Calculated properties

Q: What does HSE12 give for SrY2F8 (001) (No. 5) (10.3 Å thick film)?
A: The ionization energy is 10.13 eV.

Task: estimate the SCAN result for Al5P2Sb3 (11-20) (No. 160) (8.3 Å thick film).
Answer: ionization energy 5.31 eV

Q: What does LDA give for the (11-20) surface of Zr2N2S (P-3m1) (5.4 Å film)?
A: The ionization energy is 4.35 eV.

Task: estimate the r2SCAN result for a (10-10) surface slab of CsBr (~13 Å thick, outermost Cs replaced by Tl).
Answer: ionization energy 5.91 eV

Q: What does r2SCAN give for GaAl4P4As (010) (No. 8) (7.8 Å thick film)?
A: The ionization energy is 5.86 eV.

Task: estimate the rVV10 result for a free-standing 2D crystal of CuSO4 (No. 11) (3-layer-thick film) (remark: not the ground state).
Answer: ionization energy 7.36 eV

Q: What does HISS give for a sheet of VSn3SSe7 (Pm) (1 layer) (remark: doubtful: this k-mesh is coarse for a metal)?
A: The ionization energy is 6.72 eV.

Q: What does r2SCAN give for the (11-20) surface of GaAl4N2As3 (R3m) (3.7 Å film) (remark: doubtful: the cells may differ in a second way, such as a distortion that only some of them made, so their differences needn't come from the stated change)?
A: The ionization energy is 5.64 eV.

Task: estimate the BEEF-vdW result for GeS2 (100) (No. 43) (9.2 Å thick film).
Answer: ionization energy 5.99 eV

Q: What does r²SCAN+D3(BJ)-ATM give for SnO (010) (No. 19) (8.2 Å thick film)?
A: The ionization energy is 5.41 eV.
In the lab, SnO (P4/nmm) shows an ionisation energy of 4.65 eV (film, p-type, measured in air, photoelectron spectroscopy in air).

Q: What does r2SCAN give for Tl5BiTe4 (100) (No. 12) (9.6 Å thick film)?
A: The ionization energy is 3.92 eV.

Task: estimate the HISS result for the (010) surface of Sc3InGaN5 (Imm2) (6.8 Å film).
Answer: ionization energy 4.79 eV

Task: estimate the r2SCAN result for a neutral tin antisite on the titanium site (Sn_Ti) (next to 4 S and 2 Se) in a sheet of TiSnS3Se (cell size N_atoms = 36) (remark: doubtful).
Answer: ionization energy 6.33 eV

Task: estimate the r2SCAN result for the (010) surface of Mg2Cd3STe4 (Cm) (4.5 Å film).
Answer: ionization energy 5.98 eV

Task: estimate the PBEsol result for Fr5HF4 (110) (No. 87) (13.7 Å thick film).
Answer: ionization energy 3.13 eV

Task: estimate the HSEsol result for a (11-20) film of MgCd2HgTe4 (about 9 Å thick, with Se for the outermost Te).
Answer: ionization energy 5.97 eV